* orthorhombic W3Ru3AgAl [Pmm2, orthorhombic]: PBEsol volume 15 Å³/atom
* Ru3MoN2 [P3m1]: HSE06 lowest optical phonon at the zone centre (negative if imaginary) -95.34 cm⁻¹